Computed values

Crystal  Symmetry  Functional  589 nm refractive index along an indicatrix axis inclined at 44° to a  Principal refractive index at 589 nm (axis inclined 27° to c)  n (E ∥ b, λ = 589 nm)
Ba4CuRe2O12  #12  r2SCAN shifted to the HSE06 gap  2.26  2.32  2.35